First-principles data

compound & symmetry & system & theory & closest germanium–selenium distance, charge state +2 [Å] & Ge off-site displacement, q = +2 [Å] \\
\hline
MgZn3Se4 & P-43m & Ge-on-Zn substitution (GeZn), alloy with ordered site occupancies & r²SCAN & 2.39 & 0.02 \\